Calculated properties

Task: estimate the LDA result for Hf3SiC2 in P6_3/mmc (compare: mixture).
Answer: volume in LDA 13.92 Å³ per atom and formation energy in LDA -0.945 eV per atom